DFT results

Calculations on a neutral Ga vacancy in BaAuGa (P63/mmc) (Ga-rich) with r2SCAN yield an energy of formation of 0.72 eV.
With r2SCAN, we obtain for the neutral point defect v_{Ni} in β-MnNi (Ni-rich) an energy of formation of 1.10 eV.
Calculations on a neutral N vacancy in Ti2GeN (P63/mmc) (N-rich) with r2SCAN yield an energy of formation of 4.15 eV.
With r2SCAN, we obtain for the neutral point defect v_{Cu} in AgCuSiTe4Zn (I-4) (Cu-rich) an energy of formation of 0.07 eV.